Simulation summary

When the (110) surface of RbAuO [I4/mmm] (7.0 Å film) is calculated with LDA, the ionization potential is 3.40 eV. We ran PBEsol on a thin film exposing the (001) face of HfC (~9 Å thick, outermost Hf replaced by Nb) and found that its WF is 3.95 eV.